At the PW91 level, ZnCdMn4S8 in F-43m (remark: doubtful: it includes the strain energy of another functional's geometry) shows an energy of mixing from ZnMn2S4 and CdMn2S4 in the Fd-3m structure of 44.08 meV/atom.